Computed values

N-doped γ-InSe (space group R3m), 3.12% N on the Se sublattice, 5.3×10²⁰ cm⁻³, layered bulk crystal, neutral dopants repeated periodically, site touching 3 In in the upper half of its layer along z, lattice constants of the undoped crystal (r2SCAN+rVV10), site symmetry 3m, SOC excluded by r2SCAN on r2SCAN+rVV10 geometries (remark: not checked against measurements; another form is close in energy, and other methods may prefer it; its carriers are neither clearly free nor bound; the valence band edge is ill-defined) => calculated mean energy of the minority-spin N p level in the gap above the valence band edge 0.12 eV, calculated minority-spin N p gap-level bottom above the VBM 0.02 eV, calculated top of the minority-spin-channel N p defect band in the gap, referenced to the VBM 0.24 eV, percent occupancy of the minority-spin N p level in the forbidden gap 3.0 %, N-projected weight of the minority-spin N p level within the bandgap 37 %